First-principles data

According to DFT (r2SCAN), Ca3N2 (space group Ia-3) (no spin) has a mass per unit volume of 2.66 g/cm3 and an E_coh of 4.12 eV/atom. When Ca3N2 (Ia-3) is measured, the density is 2.63 g/cm³ (288 to 298 K).